Calculated properties

## GaAs (gallium(III) arsenide), vacancy on the arsenic sublattice (V_{As}), charge +2, spin 1/2, about C3v symmetry, nucleus: As with 4 Ga at 2.45 to 2.46 Å, 6.02 Å from the atom with the most spin, mean of 3 alike
PBEsol on HSE06 geometries results
remark: this charge is never the stable one; the isotropic part lacks core polarization; in a test radical the isotropic part was over 25% off the all-electron value
⁷⁵As isotropic hyperfine coupling constant a_iso: 8.58 MHz
axial component T of the As-75 hyperfine tensor (A∥ = a_iso + 2T): 3.28 MHz